HSE06 + SOC run on Ag3SiF7 [Cm, #8], p-type transport (remark: The holes are so heavy that they may hop rather than move in bands, which the calculation assumes) finished: highest power factor normalised by the relaxation time at room temperature = 9.8 ×10¹⁰ W/(m K² s), highest power factor normalised by the relaxation time at 600 K = 14 ×10¹⁰ W/(m K² s), highest power factor normalised by the relaxation time at 900 K = 13 ×10¹⁰ W/(m K² s)
r²SCAN run on CrSbTe [P213] finished: mean phonon frequency = 146 cm-1, Debye temperature from the mean phonon frequency = 280 K, widest gap in the phonon density of states = 41 cm-1, zero-point vibrational energy (ZPVE) = 27.2 meV atom⁻¹, specific heat at constant volume at 298 K = 0.237 J g⁻¹ K⁻¹